First-principles data

N diffusion along the Σ11 (332)[1-10] symmetric tilt grain boundary in bcc Mo by PBEsol (remark: the same calculation in r2SCAN missed its lab check) -> activation energy including any defect formation (along [1-10]) 2.16 eV, activation energy including any defect formation (along [11-3]) 1.49 eV, activation energy in the easiest direction minus the bulk's 0.70 eV, activation energy in the easiest direction minus the bulk's, plus the segregation energy -1.57 eV